DFT results

TaS2 (space group R-3m), sheet, 5 layers; WC (remark: doubtful: it includes the strain energy of another functional's geometry); cleavage energy 0.12 J/m2
ScAgP2S6 (space group No. 163), freestanding sheet, 2 ML; rev-vdW-DF2; cleavage energy 0.33 J/m2
CdCl2-type CoCl2 (space group No. 166), freestanding sheet, 4 ML; rVV10; cleavage energy 0.29 J/m2
ZrTiN2Cl2 (space group No. 25), freestanding sheet, 3 ML; PBE+D3(BJ); cleavage energy 0.28 J/m2
WS2 (space group No. 194), freestanding sheet, thickness 1 layer; PBEsol (remark: doubtful: it includes the strain energy of another functional's geometry); cleavage energy 0.04 J/m2
HfTe5 (space group Cmcm), sheet, 2 layers; r²SCAN+D3(BJ) (remark: doubtful: the k-mesh, or the interpolation on it, may be too coarse); cleavage energy 0.29 J/m2
W2S3Se (space group No. 8), freestanding sheet, thickness 1 layer; MACE-MPA-0+D3(BJ) (machine-learned potential); cleavage energy 0.55 J/m2
InBr (space group Cmcm), sheet, 1 layer; rev-vdW-DF2; cleavage energy 0.32 J/m2
VAsBr (space group No. 156), freestanding sheet, 3 ML; PBE+D3(BJ); cleavage energy 0.70 J/m2
Bi2OS2 (space group No. 129), freestanding sheet, 2 ML; rev-vdW-DF2; cleavage energy 0.60 J/m2
AlB3N2P2 (space group No. 8), freestanding sheet, thickness 1 layer; PET-OMAD-S+D3(BJ) (machine-learned potential); cleavage energy 0.47 J/m2
WSSe (space group No. 160), freestanding sheet, 3 ML; PBE+D3(BJ); cleavage energy 0.65 J/m2
Bi4Sb2Te9 (space group No. 12), freestanding sheet, thickness 1 layer; PBE+D3(BJ); cleavage energy 0.44 J/m2
ScVTe10 (space group Amm2), sheet, 1 layer; PBE+D3(BJ) (remark: doubtful); cleavage energy 0.37 J/m2
YCl (space group No. 166), freestanding sheet, 2 ML; r²SCAN+D3(BJ); cleavage energy 0.23 J/m2
BiSb5Se3Te6 (space group No. 8), freestanding sheet, 2 ML; PET-OMat-S+D3(BJ) (machine-learned potential); cleavage energy 0.40 J/m2